First-principles data

Calculations on Ga2SiSe (I-42d) with r²SCAN yield a volumetric mass density of 4.42 g/cm3, an energy relative to the most stable decomposition products of 37 meV atom⁻¹ and a cohesive energy of 3.53 eV per atom.

With HSE06, on the structure from r2SCAN+U, we obtain for NbV3O8 (Cm) an ε_∞ of 5.03.

With r²SCAN, we obtain for the (130) surface of K3Pd2O4 (Cmcm) a γ_surf of 0.50 J/m^2.

With r²SCAN, we obtain for Y5Ga3 (P6_3/mcm) an E_form of -0.58 eV per atom.

With HSE06, we obtain for Mg3WO6 (R-3) (temperature: 300) a κ_L,c (300 K, BTE, HSE06) of 2.81 W/(m·K).

Calculations on rhombohedral BiFeO3 with Meep, on r2SCAN with the gap of HSE06 yield a polarization extinction ratio (PER) of the wire grid at 365 nm of 1.4 dB and an optical transmission through the wire-grid polarizer (WGP) at 365 nm of 95 %.

Calculations on a (110) slab of Tl2MnSnSe4 (I-42m) with r²SCAN yield an ionization potential of 4.86 eV.

Calculations on Ba2TiSnO6 (Fm-3m) with r²SCAN yield a volumetric mass density of 6.65 g/cm3, an energy relative to the most stable decomposition products of -2 meV atom⁻¹ and a cohesive energy of 5.84 eV per atom.